Simulation summary

compound  space group  functional  volume scaling exponent of the magnetic moment  hydrostatic bulk modulus [GPa]
tetragonal Al2FeLaMg  P4/mmm, #123  DFT (r2SCAN)  1.86  62.6
tetragonal AuTi  P4/mmm, #123  DFT (r2SCAN)  0.90  148
orthorhombic CrFeNb  Imma, #74  DFT (r2SCAN)  2.43  185
tetragonal CrMo4V5  P4/mmm, #123  DFT (r2SCAN)  7.17  200
La3Zn4Al2  C2/m  DFT (r2SCAN)  0.68  58.1
tetragonal Nb4Ru5Zn  P4/mmm, #123  DFT (r2SCAN)  7.73  228
cubic In2La6O  Fm-3m, #225  DFT (r2SCAN)  3.00  44.0
rhombohedral Al7Au3Gd  R-3c, #167  DFT (r2SCAN)  0.03  112
tetragonal ScZn4Zr5  P4/mmm, #123  DFT (r2SCAN)  1.20  101
Rh2VTe6  C2/m  r2SCAN+rVV10  0.41  35.7
Co7Mo6 μ phase  -  DFT (r2SCAN)  1.81  238
trigonal AgBa3O9Sb2  P-3m1, #164  DFT (r2SCAN)  0.04  131
orthorhombic F3ORu  P212121, #19  DFT (r2SCAN)  0.73  33.0
tetragonal CeCoGe  P4/nmm, #129  DFT (r2SCAN)  1.23  70.6
tetragonal Al17Fe4Si6Yb5  P4/mmm, #123  DFT (r2SCAN)  19.3  91.1
Ba4MgSn3O12  Im-3m  DFT (r2SCAN)  0.25  131